{"compound": "CoSi2(111) (bare, Si-Co-Si termination)", "system": "surface Co atom (bonded to 7 Si, and to Cl of the adsorbate; 0.5 Å below the adsorbate-free surface's top heavy atom; one of 2 alike) beside reacted SnCl4 (split into Cl2Sn (on Co and Si) and 2 × Cl (on Co and Si)), adsorbate coverage of 0.91 per nm²", "method": "PBEsol ΔSCF on r2SCAN+rVV10 geometries", "remark": "its lab check passed, but had no case like this; its calibration, in a metal, may not carry over; other products may be lower", "Co 2p3/2 BE (vs. EF, one-point calibration to experiment) [eV]": 778.39}
{"compound": "clean Co(0001)", "system": "surface Co atom (bonded to 9 Co, and to 2 C of the adsorbate; 0.2 Å above the adsorbate-free surface's top heavy atom) beside the adsorbed product of the step ZnEt* → Zn* + Et* (earlier: ZnEt2 dissociates at its bond to Et), adsorbate coverage of 1.19 per nm²", "method": "r2SCAN ΔSCF on r2SCAN+rVV10 geometries", "remark": "its lab check passed, but had no case like this; its calibration, in a metal, may not carry over; the product may have lower forms; about the mean of a spin-split line", "Co 2p3/2 BE (vs. EF, one-point calibration to experiment) [eV]": 778.38}